Simulation summary

BaNa₂HfSe₃S (Cm) by DFT-r2SCAN => electron effective mass 0.96 mₑ
YCuOS (P4/nmm) by LDA (VWN) => electron effective mass 0.31 mₑ
ZnPSeS₂ (C2/m) by r2SCAN+D3(BJ) => electron effective mass 0.27 mₑ
ordered CaI₁.₂₅Cl₀.₇₅ (Cm) by HSE06+D3(BJ) (remark: doubtful) => electron effective mass 0.75 mₑ